At the r²SCAN+rVV10 level, initially bare HfO2(-111) (monoclinic phase) + 6.9 HF/nm² adsorbed (surface unit cell of 1.31 nm²) (remark: a rebuilt layer, which a real surface needn't reach; from a provisional projection) shows an average ICOHP of the H-O bonds for added H coordinated to 1 O of -9.06 eV and an average covalent bond order ICOBI between H and O for newly added H bonded to 1 O of 0.74.
According to r²SCAN+rVV10, HBr/TiO2(110) (rutile, 1.7 molecules nm⁻² adsorbed on the clean surface) (surface unit cell of 1.15 nm²) (remark: from a provisional projection; sensitive to the slab's thickness) has an average ICOHP of the H-O bonds for added H coordinated to 1 O of -9.16 eV and an average covalent bond order ICOBI between H and O for newly added H bonded to 1 O of 0.75.
At the r²SCAN+rVV10 level, the (0001) surface of α-Al2O3 with 5.1 HBr per nm² adsorbed on the clean surface (surface unit cell of 1.37 nm²) (remark: from a provisional projection) shows an average ICOHP of the H-O bonds for added H coordinated to 1 O of -9.09 eV and an average covalent bond order ICOBI between H and O for newly added H bonded to 1 O of 0.76.
According to r²SCAN+rVV10, F-containing a-SiO2 with 4.1 HF/nm² adsorbed (rearranged structure) (surface unit cell of 1.45 nm²) (remark: a rebuilt layer, which a real surface needn't reach; from a provisional projection; one patch of a glass that a learned potential made) has an average ICOHP of the H-O bonds for added H coordinated to 1 O of -9.25 eV and an average covalent bond order ICOBI between H and O for newly added H bonded to 1 O of 0.75.
At the r²SCAN+rVV10 level, initially clean bixbyite In2O3(111) after adsorption of 0.6 HBr/nm² (surface unit cell of 1.78 nm²) (remark: from a provisional projection) shows an average ICOHP of the H-O bonds for added H coordinated to 1 O of -9.30 eV and an average covalent bond order ICOBI between H and O for newly added H bonded to 1 O of 0.82.
According to r²SCAN+rVV10, the initially clean wurtzite ZnO(10-10) surface after adsorption of 1.5 HBr molecules per nm² (surface unit cell of 1.34 nm²) (remark: from a provisional projection) has an average ICOHP of the H-O bonds for added H coordinated to 1 O of -9.28 eV and an average covalent bond order ICOBI between H and O for newly added H bonded to 1 O of 0.78.